AuGeP2 (I-42d), (110) surface, 5.9 Å film; TASK; work function φ 5.11 eV
Al (aluminium) (No. 166), (10-10) facet, 10.7 Å slab; DFT-PBEsol; work function φ 4.21 eV [experiment: Al (phase not stated): work function 4.41 eV (one particular crystal face)]
InGaAsSb (P4mm), (110) surface, 16.1 Å film; HISS; DOS near E$_{F}$ (about ±0.2 eV) 0.204 states/eV per atom
SnPt$_{2}$S$_{2}$Se$_{4}$ (No. 8), neutral tin-on-platinum antisite defect (next to 6 Se), 36-atom supercell; r2SCAN+D3(BJ)-ATM; computed maximum bandgap in the neighbourhood of the Fermi energy 0.772 eV; computed E$_{LUMO}$ − E$_{HOMO}$ 0.772 eV
chalcopyrite cadmium germanium diarsenide; DFT-r2SCAN; lattice parameter a 5.984 Å; c lattice constant 11.31 Å; crystallographic density D$_{x}$ 5.494 g/cc; mean NN distance 2.498 Å; average distance from Cd to its 4 nearest neighbors 2.649 Å [experiment: a = 5.943, c = 11.217 Å (tetragonal), density 5.6 g/cm³ (crystalline state)]
Mg4In5Ga (P-1), (001) surface, 13.5 Å film; DFT (LDA) (remark: doubtful); DOS near E$_{F}$ (about ±0.2 eV) 0.381 states/eV per atom
NaCuF$_{3}$ (sodium trifluorocuprate) (No. 62), (0 0 1) facet, 5.4 Å slab; DFT-r2SCAN (remark: doubtful: two programs disagree under PBEsol); magnetic moment per atom 0.20 μ_B/atom
Ni$_{2}$Ge (dinickel germanide) (No. 189), neutral germanium-on-nickel antisite defect (13-fold site), Ge-rich environment, 27 atoms per supercell; r2SCAN+rVV10+SOC; energy of formation 1.04 eV
AuCu3Sn2Bi2 (P3m1), (11-20) surface, 6.4 Å film; DFT-PBEsol (remark: doubtful); DOS near E$_{F}$ (about ±0.2 eV) 0.444 states/eV per atom
Ba$_{2}$Cu$_{4}$Zn$_{5}$ (No. 12); DFT-r2SCAN; DOS near E$_{F}$ (about ±0.4 eV) 0.443 states/eV per atom
HfTi2B4 (Immm); DFT-HSE06; DOS near E$_{F}$ (about ±0.4 eV) 0.237 states/eV per atom
ordered Sn$_{0.5}$Si$_{0.5}$O$_{2}$ (No. 65); DFT-HSE06; computed maximum bandgap in the neighbourhood of the Fermi energy 4.254 eV; computed E$_{LUMO}$ − E$_{HOMO}$ 4.254 eV
Rh2NiInB (P4/mmm), neutral In vacancy, 30-atom cell, from the pure elements; PET-OMAD-S (machine-learned potential); energy of formation 3.44 eV
Y$_{2}$PtAg(1 1 0) (No. 123), 7.4 Å slab; DFT-PBEsol; work function φ 3.27 eV
ordered Ba$_{0.75}$Sr$_{0.25}$Si$_{2}$ (No. 164); PET-MAD-S 1.6 (machine-learned potential); ΔH$_{f}$ -0.43 eV per atom
Ga$_{2}$NP, film with its surfaces parallel to the (110) planes, thickness t ≈ 9 Å (ordered-cell indices), As substitution at the outermost P sites; sX-LDA; valence band maximum below the vacuum level 5.82 eV
Al8PAs5Sb2 (Cm), neutral Al vacancy (site 3 of 8), 32-atom cell, from the pure elements; PET-OMat-S (machine-learned potential); energy of formation 3.87 eV
AgAlO2 (Pna21), H substituting for O (2-fold site), 1 in 16; r2SCAN+rVV10; computed maximum bandgap in the neighbourhood of the Fermi energy 1.504 eV; computed E$_{LUMO}$ − E$_{HOMO}$ 0.000 eV [experiment: undoped AgAlO2 (orthorhombic β, Pna21): band gap 2.95 eV]
Sc$_{2}$Ti$_{2}$Sn$_{2}$O (No. 139); DFT-PBEsol; DOS near E$_{F}$ (about ±0.4 eV) 0.828 states/eV per atom
Ag$_{2}$TeI$_{6}$ (No. 148); PBEsol+D3; hole conductivity effective mass (directional harmonic mean) 0.922 m₀; arithmetic mean of the Voigt and Reuss shear moduli 11.07 GPa; VRH Young's modulus 29.00 GPa; C11 45.93 GPa; C12 18.05 GPa; C13 17.69 GPa
AgGaO$_{2}$ (silver gallate) (No. 122); DFT (LDA); computed E$_{g}$ 0.00 eV [experiment: AgGaO2 (β, cristobalite type): band gap 2.18 eV]
In$_{4}$NPAs$_{2}$ (No. 111), neutral arsenic-site vacancy, 32-atom cell, chemical potentials of the pure elements; DFT-HSE06 (remark: doubtful: it includes the strain energy of another functional's geometry); energy of formation 1.99 eV
LaSe$_{2}$ (lanthanum diselenide) (No. 12), arsenic dopant on a selenium site (4-fold site), 1 of 20 replaced; DFT-PBEsol; total magnetization of the cell 1 Bohr magnetons; largest on-site spin moment 0.213 Bohr magnetons
Y$_{2}$PdGe (No. 38); DFT-HSE06 (remark: doubtful: it includes the strain energy of another functional's geometry); ΔH$_{f}$ -1.05 eV per atom